DFT results

crystal & symmetry & theory & result \\
\hline
tetragonal ReCs$_{3}$O$_{4}$ & No. 121 & DFT-r2SCAN & a 6.791 Å; c-axis length 8.350 Å \\
tetragonal HfGeO$_{4}$ & No. 141 & DFT-HSE06 & a 6.678 Å; c-axis length 6.247 Å; ρ 7.513 g/cc; ⟨d$_{NN}$⟩ 1.802 Å; shortest interatomic distance d$_{min}$ 1.739 Å \\